Calculations on Hf2Ir2CoNiAl2 (space group P-4m2) (+2% uniaxial strain along [100], other dimensions held) with r²SCAN yield a density of states within about 0.2 eV of the Fermi energy of 0.420 states/eV per atom, an electron spin polarization in an energy window around EF of 32.28 %, a largest local spin magnetic moment μ_spin of 1.446 Bohr magnetons and a uniaxial stress (+ tensile, − compressive) of 5.952 GPa.